Computed values

- trigonal Zr10Si7 (space group P-31m), neutral C in an interstitial position (C_i), 34-atom supercell, Si-rich conditions: SevenNet-l3i5 (machine-learned potential) E_f -0.70 eV
- monoclinic In3Au4Sb3Bi2 (space group Cm), neutral Sb on the In site (Sb_In) (site 1 of 3), supercell of 36 atoms: DFT-HSE06 DOS near EF (about ±0.4 eV) 0.329 states/eV per atom
- MgPt2 (space group I41/amd), Zn substituting for Mg, 1 in 8: DFT-r2SCAN unit-cell parameter a 3.913 Å, lattice parameter c 23.94 Å, ⟨dNN⟩ (dopant site, 12-fold coordination) 2.780 Å, change in average atomic volume -0.615 %
- monoclinic ordered Mg0.75Zn0.25O (space group C2/c), Na atom occupying a Mg lattice site (Na_Mg) (site 2 of 2), on 1 of 12 sublattice sites: DFT-HSE06 (remark: doubtful: it includes the strain energy of another functional's geometry) energy of substitution 5.02 eV